## orthorhombic HfTiO4 [Pmmm], [010] axis strained uniaxially by -0.75%
DFT-r2SCAN results
remark: doubtful
electron effective mass: 0.95 m_e

## 2H-MoTe2, (0001) biaxial strain, ε = -0.75%
DFT (LDA) results
electron effective mass: 0.47 m_e

## orthorhombic ZrTi3O8 [Pmmm]
revPBE results
remark: doubtful
electron effective mass: 0.99 m_e

## orthorhombic TiSiO4 [Pnc2], (001) biaxial strain, ε = -1%
DFT-PBE results
electron effective mass: 2.20 m_e

## GeS, 2D sheet, uniaxial strain εyy = -0.8%, y in-plane and ⊥ shortest lattice vector
DFT (LDA) results
electron effective mass: 0.17 m_e

## tetragonal Na2La2Zr3O10 [I4/mmm]
DFT-PBEsol results
electron effective mass: 1.02 m_e

## monoclinic W3MoSe4Te3S [Pm], +3.38% [100]/[010] shear strain
DFT (LDA) results
remark: doubtful
electron effective mass: 0.44 m_e

## monoclinic YInGa4Al2N8 [Pm], +2.4% strain along [100], no Poisson relaxation
DFT-PBEsol results
electron effective mass: 0.18 m_e

## triclinic Mg4SnGeSi2O12 [P1], (100) biaxial strain, ε = +1%
DFT (LDA) results
electron effective mass: 0.47 m_e

## monoclinic Sc2InGaS6 [Cm]
DFT-PBEsol results
remark: doubtful
electron effective mass: 0.86 m_e

## Bi2Te2Se, 2D sheet
DFT-PBEsol results
electron effective mass: 0.09 m_e

## tetragonal NaMnAs [P4/nmm], (110) biaxial strain, ε = +2.4%
DFT-PBE results
remark: doubtful: the gap is so narrow that the bands may be inverted
electron effective mass: 1.81 m_e

## La3AlO6 [P3m1]
DFT-PBEsol results
electron effective mass: 0.65 m_e

## monoclinic CdSnO3 [C2/m], (001) biaxial strain, ε = -3.6%
DFT-PBEsol results
electron effective mass: 0.12 m_e

## tetragonal KCsClI [P4/mmm]
WC results
electron effective mass: 0.40 m_e

## ScSnSe2I [I-4m2]
DFT-PBEsol results
electron effective mass: 0.19 m_e

## BaCaZr2O6 [P4/mmm]
AM05 results
electron effective mass: 0.50 m_e

## Hf2SnGeO8 [Cmmm]
rev-vdW-DF2 results
electron effective mass: 0.34 m_e

## rhombohedral Al2CS [R3m]
WC results
electron effective mass: 0.33 m_e

## HfZrO4 [P-4m2], +1.6% uniaxial strain along [110]
DFT-r2SCAN results
electron effective mass: 0.89 m_e

## h-BN, (0001) biaxial strain, ε = +2%
rev-vdW-DF2 results
electron effective mass: 0.52 m_e

## monoclinic LaLuTa2O8 [P2]
DFT-r2SCAN results
electron effective mass: 1.88 m_e

## orthorhombic Sc3In2N5 [Immm]
DFT-PBE results
electron effective mass: 0.30 m_e

## rhombohedral CdZn2In2O6 [R3m], (11-20) biaxial strain, ε = +1.6%
rSCAN results
electron effective mass: 0.17 m_e

## theta-Al2O3, under an applied pressure of 10 GPa
optB88-vdW results
electron effective mass: 0.40 m_e

## Sr3ZrSn2O9 [Cmmm], +2% biaxial strain in the (010) plane
DFT-PBEsol results
electron effective mass: 0.30 m_e

## CaCo2O4 [Pnma], +0.5% uniaxial strain along [100]
DFT-PBEsol results
electron effective mass: 1.49 m_e

## trigonal Zn2SSe [P3m1]
DFT-PBEsol results
electron effective mass: 0.13 m_e

## ZnAl2SiO6 [I4/m]
DFT (LDA) results
electron effective mass: 0.34 m_e

## monoclinic HgIn2As2Br2 [C2], +2.25% [001]/[010] shear strain
DFT-PBE results
electron effective mass: 0.29 m_e

## orthorhombic perovskite SrZrO3 [Pnma]
rev-vdW-DF2 results
electron effective mass: 0.68 m_e

## PbCdBr4, 2D sheet, in-plane εxx = εyy = +1%
GLLB-SC results
electron effective mass: 0.64 m_e